Simulation summary

According to HSE06, a B–Cl defect pair (BC–ClC) in 4H-silicon carbide (4H polytype, charge -1, spin 1/2, on the hexagonal site of C and the quasi-cubic site of C, about C1 symmetry, nucleus: C with 4 Si at 1.84 to 1.90 Å, 1.84 Å from the atom with the most spin) has an A(¹³C) principal value (smallest in magnitude) of 33.0 MHz, a ¹³C hyperfine tensor eigenvalue with the second-largest absolute value of 33.5 MHz, a largest-magnitude principal component of the carbon-13 HFC tensor of 40.0 MHz and a core spin-polarisation contribution to the ¹³C Fermi contact term of -0.55 MHz. According to HSE06, an Al–C defect pair (Al_C–C_i) in carbon (C) (No. 227) (charge -2, spin 1/2, about Cs symmetry, nucleus: C with 3 C at 1.32 to 1.40 Å, part of the defect and with the most spin) has an A(¹³C) principal value (smallest in magnitude) of 1.24 MHz, a ¹³C hyperfine tensor eigenvalue with the second-largest absolute value of 2.00 MHz, a largest-magnitude principal component of the carbon-13 HFC tensor of 234 MHz and a core spin-polarisation contribution to the ¹³C Fermi contact term of -91.3 MHz.